| compound | symmetry | case | theory | result |
|---|---|---|---|---|
| TlSe-type InGaTe2 | I4/mcm | - | HISS | computed smallest direct gap 0.313 eV |
| S6TeZn7 | R3m | neutral Te_Zn (site 7 of 7), 42-atom cell, chemical potentials of the pure elements | HSE06 | defect formation energy 3.38 eV |
| Pd6AlSn2 | P-62m | Zn substituting for Sn, 25% Zn | r2SCAN | density of states within about 0.4 eV of the Fermi level 0.359 states/eV per atom |
| C2NbTaV | R3m | B_C (next to 3 Ta and 3 V), substituted fraction x = 1/14 | vdW-DF3-opt2 | density of states within about 0.4 eV of the Fermi level 0.431 states/eV per atom |